Calculated properties

single platinum atom on the (100) face of niobium
functional: transition-state theory on PBEsol with r2SCAN+rVV10's prefactor
remark: the same calculation in r2SCAN+rVV10 missed its lab check on barriers
per-path rate constant for hopping in the lowest-barrier direction at 25 °C: 2.4e-11 s⁻¹
per-path rate constant for hopping in the lowest-barrier direction at 100 °C: 9.8e-07 s⁻¹
per-path rate constant for hopping in the lowest-barrier direction at 250 °C: 0.17 s⁻¹
per-path rate constant for hopping in the lowest-barrier direction at 400 °C: 140 s⁻¹

adsorbate-free Ir(111), C atom (bonded to 2 H, and to 2 Ir of the surface) of intact adsorbed CH2, coverage 0.98 per nm²
functional: RPBE ΔSCF on r2SCAN+rVV10 geometries
remark: at best metastable, as a reacted form is lower
E$_{B}$(C 1s) (E$_{F}$ = 0, calibrated to one experimental line): 283.09 eV